DFT results

[transition-state theory on r²SCAN+rVV10 (no better than guessing on published processes)] bare Mo(110) versus methylated amorphous SiO2 (a model of SiOCH), with 2.8 Si-CH3 and 1.4 OH per nm², initial uptake of bis(ethylcyclopentadienyl)ruthenium after the inhibitor acetic acid (100 Pa; a full layer wherever it stays), precursor partial pressure 10 Pa (remark: this method missed its lab check on sticking probabilities; first steps on ideal surfaces, not a film's selectivity; one patch of a glass that a learned potential made; the slab may have a lower form; this approach missed its lab check on selectivity): log10 of the uptake rate on Mo(110) over that on SiOCH (150 °C) = 18.3